r2SCAN+rVV10 run on perovskite ScYO3, (100)-oriented surface finished: surface formation energy = 1.6 J/m2
r²SCAN run on AuZr (space group P4/mmm), (101)-oriented surface finished: surface formation energy = 1.5 J/m2
DFT-LDA run on Cr3Si-type Nb3Si finished: elastic shear modulus = 91 GPa, modulus of elasticity in tension = 237 GPa
r2SCAN+rVV10 run on PdMoZr2 (space group Fm-3m) finished: volumetric mass density = 8.80 g/cm3, energy relative to competing phases = 58 meV/atom, energy of cohesion = 5.95 eV atom⁻¹, density of states at the Fermi level = 0.42 per eV per atom